[r2SCAN molecular dynamics] GaN(0001) partially Cl-terminated, 3 Cl to every 4 top-layer Ga, one impact of a neutral 25 eV Ar atom, normally incident, offset 0.1 Å from the centre of the widest interatomic gap at the top, straight-line path 0.89 Å from the Ga 0.1 Å below the top and 0.96 Å from the N 0.7 Å below the top, T_s = 0 K, depth positive into the host from its highest atom, negative above (remark: one trajectory, not a mean): kinetic energy of the projectile at t = 40.8 fs = 7.02 eV, kinetic energy of the projectile at t = 42.7 fs = 5.57 eV, kinetic energy of the projectile at t = 77.6 fs = 2.87 eV, kinetic energy of the projectile at t = 116.9 fs = 2.34 eV, kinetic energy of the projectile at t = 155.8 fs = 2.51 eV, kinetic energy of the projectile at t = 195.1 fs = 2.56 eV
[rev-vdW-DF2] *SiICH3 → *SiCH3 + *I on the Si/Ti-terminated Ti5Si3(0001) facet (remark: this method missed its lab check; the program warned about an electronic state; the saddle is mainly another motion than the bond's breaking): energy barrier for the surface reaction from the adsorbed initial state = 0.69 eV
[r2SCAN+rVV10] KNbO3 in its perovskite form, film orientation (110), biaxial strain -2%, space group Amm2 (No. 38), pseudocubic frame with a ≤ b (remark: not checked against measurements; from finite fields, so perhaps 2-3% low): optical dielectric constant along the a axis = 4.89, bb component of the electronic dielectric tensor = 4.89, ε^∞_cc = 5.28
[rev-vdW-DF2//r2SCAN+rVV10] Ge(110) with H termination away from the reaction site, reaction SnCl3* + H* → SnCl2* + HCl(g) (elimination from an adsorbed fragment; the group's Cl leaves with the other site's H) at two bonded surface atoms (Ge-SnCl3 and Ge-H), 1.36 nm² supercell (remark: not checked against measurements; no saddle was found; the path's product lies well above the lowest): energy barrier = 1.53 eV